We ran harmonic transition-state theory on optB88-vdW//rev-vdW-DF2 on the surface reaction N2O(ads) → N2(ads) + O(ads) on Rh(111) precovered with 1.9 ethylcyclopentadienyl groups per nm² (in-plane cell area 1.57 nm²) (remark: the same calculation in rev-vdW-DF2 missed its lab check on clean surfaces' barriers; no saddle was found on the path) and found that its log10(k_f/s⁻¹) at 200 °C is 13.0, its log10(k_f/s⁻¹) at 300 °C is 13.1, its log10(k_f/s⁻¹) at 400 °C is 13.1, its log10 k_b (s⁻¹ per site, unit coverages) at 300 °C is -6.9 and its log10 of the reactive sticking probability at 300 °C, assuming no blocking by the layer is 0.0.
We ran harmonic transition-state theory on rev-vdW-DF2 on the reaction HCOOH* → HCOO* + H* on Mo(110) precovered with 4.5 N(CH3)2 per nm² (1.12 nm² cell) (remark: this method missed its lab check on clean surfaces' barriers; the layer rearranges into a higher form than its reference, and a lower one may exist; the barrier may be too high, as the path starts above the reactants' lowest state) and found that its log10(k_f/s⁻¹) at 200 °C is 10.2, its log10(k_f/s⁻¹) at 300 °C is 10.8 and its log10(k_f/s⁻¹) at 400 °C is 11.2.
When the reaction Ru(C2H5)Cp(CO)2* → RuCp(CO)2* + C2H5* on Ru(0001) precovered with 7.5 NH per nm² (in-plane cell area 1.59 nm²) is calculated with harmonic transition-state theory on rev-vdW-DF2 (remark: this method missed its lab check on clean surfaces' barriers; the layer has a lower arrangement that the search missed; may be too fast, as any rise to the separated fragments isn't counted), the log10(k_f/s⁻¹) at 200 °C is 2.0, the log10(k_f/s⁻¹) at 300 °C is 3.9 and the log10(k_f/s⁻¹) at 400 °C is 5.3.
When the reaction AlH3(N(CH3)3)* → AlH3* + N(CH3)3* on Al-terminated Al3Ti(110) precovered with 10.0 Cl per nm² (in-plane cell area 1.4 nm²) is calculated with harmonic transition-state theory on optB88-vdW//rev-vdW-DF2 (remark: the same calculation in rev-vdW-DF2 missed its lab check on clean surfaces' barriers; the surface itself rearranges; an adsorbed state may be short-lived; it may split as it lands; the layer has a lower arrangement that the search missed; the barrier may be too high, as the path starts above the reactants' lowest state; the saddle has no imaginary mode on a rigid slab; the layer rearranges into a higher form than its reference, and a lower one may exist; may include a further rebuilding of the surface; may be too fast, as any rise to the separated fragments isn't counted), the log10(k_f/s⁻¹) at 200 °C is -7.6, the log10(k_f/s⁻¹) at 300 °C is -3.9 and the log10(k_f/s⁻¹) at 400 °C is -1.2.
When the reaction Ru(C6H6)(chd)* → Ru(cyclo[CCHCHCHCHCH])(chd)* + H* on Al-terminated RuAl(100) precovered with 1.2 chd per nm² (1.61 nm² cell, chd: 1,3-cyclohexadiene) is calculated with harmonic transition-state theory on optB88-vdW//rev-vdW-DF2 (remark: the same calculation in rev-vdW-DF2 missed its lab check on clean surfaces' barriers; the barrier may be too low, as DFT didn't follow the whole path; may be too fast, as any rise to the separated fragments isn't counted), the log10(k_f/s⁻¹) at 200 °C is 6.3, the log10(k_f/s⁻¹) at 300 °C is 7.2 and the log10(k_f/s⁻¹) at 400 °C is 7.9.
We ran harmonic transition-state theory on RPBE//rev-vdW-DF2 on Mo(NH)I* → Mo(HI)N* on the Mo/N-terminated β-Mo2N(001) surface (remark: the program warned about an electronic state; a lower path, on which other bonds change too, may exist) and found that its log10(k_f/s⁻¹) at 200 °C is -17.3, its log10(k_f/s⁻¹) at 300 °C is -12.0 and its log10(k_f/s⁻¹) at 400 °C is -8.2.
We ran harmonic transition-state theory on r2SCAN+rVV10//rev-vdW-DF2 on the reaction TiCpCl2* → TiCpCl* + Cl* on Si/Ti-terminated Ti5Si3(0001) (remark: the same calculation in rev-vdW-DF2 missed its lab check on barriers; run without spin, with rev-vdW-DF2's change with spin added; the program warned about an electronic state; an adsorbate's ring lies on the surface, and has nearly left its metal) and found that its log10(k_f/s⁻¹) at 200 °C is 9.4, its log10(k_f/s⁻¹) at 300 °C is 10.0 and its log10(k_f/s⁻¹) at 400 °C is 10.4.
We ran harmonic transition-state theory on optB88-vdW//rev-vdW-DF2 on the conversion of adsorbed AlH(CH3)2Cl and adsorbed NiCl into adsorbed Al(CH3)2Cl and adsorbed NiHCl on Al-terminated NiAl(100) (remark: the same calculation in rev-vdW-DF2 missed its lab check on barriers; a bond is so stretched that an adsorbate may be little more than its pieces; further bonds break past the saddle) and found that its log10 of the forward rate constant in s⁻¹ at 200 °C, per site at unit coverages is 6.4, its log10 of the forward rate constant in s⁻¹ at 300 °C, per site at unit coverages is 7.8 and its log10 of the forward rate constant in s⁻¹ at 400 °C, per site at unit coverages is 8.7.
When decomposition of SiIN(C(CH3)(NCH(CH3)2))(CH(CH3)2)* into SiN(C(CH3)(NCH(CH3)2))(CH(CH3)2)* and I* on the Ni/Si termination of NiSi(010) (b < a < c axis convention) is calculated with harmonic transition-state theory on optB88-vdW//rev-vdW-DF2 (remark: the same calculation in rev-vdW-DF2 missed its lab check on barriers), the log10(k_f/s⁻¹) at 200 °C is 11.9, the log10(k_f/s⁻¹) at 300 °C is 12.1 and the log10(k_f/s⁻¹) at 400 °C is 12.2.
We ran harmonic transition-state theory on rev-vdW-DF2 on MoO2Cl2* → MoO2Cl* + Cl* on O-precovered, Si-terminated Mo3Si(110) (11.8 O/nm²) (in-plane cell area 1.35 nm²) (remark: this method missed its lab check on clean surfaces' barriers; the surface itself rearranges; the layer rearranges into a higher form than its reference, and a lower one may exist; it may split as it lands; the layer has a lower arrangement that the search missed) and found that its log10(k_f/s⁻¹) at 200 °C is 7.1, its log10(k_f/s⁻¹) at 300 °C is 8.0 and its log10(k_f/s⁻¹) at 400 °C is 8.6.
We ran harmonic transition-state theory on rev-vdW-DF2 on N2O* → NO* + N* on Ir(111) with 1.9 hfac ligands per nm² preadsorbed (1.61 nm² cell, hfac: hexafluoroacetylacetonate) (remark: this method missed its lab check on clean surfaces' barriers; the barrier may be far too high, as the top wasn't joined to the reactant; no saddle, as the path falls straight to the products) and found that its log10(k_f/s⁻¹) at 200 °C is 10.3, its log10(k_f/s⁻¹) at 300 °C is 10.9, its log10(k_f/s⁻¹) at 400 °C is 11.3, its log10 k_b (s⁻¹ per site, unit coverages) at 300 °C is -0.1 and its log10 of the reactive sticking probability at 300 °C, assuming no blocking by the layer is -2.0.
We ran harmonic transition-state theory on optB88-vdW//rev-vdW-DF2 on the SiH3CH3* → CH3* + SiH3* step on a mixed Co/Si-terminated CoSi(100) slab carrying 3.4 co-adsorbed CO per nm² (in-plane cell area 1.17 nm²) (remark: the same calculation in rev-vdW-DF2 missed its lab check on clean surfaces' barriers) and found that its log10(k_f/s⁻¹) at 200 °C is 1.6, its log10(k_f/s⁻¹) at 300 °C is 3.6, its log10(k_f/s⁻¹) at 400 °C is 5.0, its log10 k_b (s⁻¹ per site, unit coverages) at 300 °C is 3.2 and its log10 of the reactive sticking probability at 300 °C, assuming no blocking by the layer is -1.8.
We ran harmonic transition-state theory on r2SCAN+rVV10//rev-vdW-DF2 on the reaction SiFN(CH3)2* → N(CH3)2* + SiF* on Mo/Si-terminated tetragonal MoSi2(110) (remark: the same calculation in rev-vdW-DF2 missed its lab check on barriers) and found that its log10(k_f/s⁻¹) at 200 °C is 3.5, its log10(k_f/s⁻¹) at 300 °C is 5.2, its log10(k_f/s⁻¹) at 400 °C is 6.5 and its log10 k_b (s⁻¹ per site, unit coverages) at 300 °C is 7.9.
We ran harmonic transition-state theory on RPBE//rev-vdW-DF2 on dissociation of adsorbed Si2H6 into SiH3SiH2* and H* on Si-terminated NbSi2(10-12) bearing 3.9 N(CH3)2 per nm² (in-plane cell area 1.53 nm²) (remark: the layer rearranges into a higher form than its reference, and a lower one may exist; an adsorbed state may be short-lived; the reactant is unbound in this method, so this means little) and found that its log10(k_f/s⁻¹) at 200 °C is 12.9, its log10(k_f/s⁻¹) at 300 °C is 13.0 and its log10(k_f/s⁻¹) at 400 °C is 13.0.
We ran harmonic transition-state theory on RPBE//rev-vdW-DF2 on the reaction SiCl4* → SiCl3* + Cl* on Ru/Si-terminated CsCl-type RuSi(110) precovered with 2.1 tmm per nm² (0.97 nm² cell, tmm: trimethylenemethane) (remark: may be too fast, as any rise to the separated fragments isn't counted; DFT didn't follow the whole path; the reactant is unbound in this method, so this means little) and found that its log10(k_f/s⁻¹) at 200 °C is -0.5, its log10(k_f/s⁻¹) at 300 °C is 1.8 and its log10(k_f/s⁻¹) at 400 °C is 3.4.
When the Si2Cl6* → 2SiCl3* step on Si-terminated TaSi2(10-12) + 6.5 Br/nm² (in-plane cell area 1.53 nm²) is calculated with harmonic transition-state theory on optB88-vdW//rev-vdW-DF2 (remark: the same calculation in rev-vdW-DF2 missed its lab check on clean surfaces' barriers; the surface itself rearranges; the layer rearranges into a higher form than its reference, and a lower one may exist; may be too fast, as any rise to the separated fragments isn't counted; further bonds break past the saddle), the log10(k_f/s⁻¹) at 200 °C is -20.9, the log10(k_f/s⁻¹) at 300 °C is -15.0, the log10(k_f/s⁻¹) at 400 °C is -10.8 and the log10 of the reactive sticking probability at 300 °C, assuming no blocking by the layer is -26.9.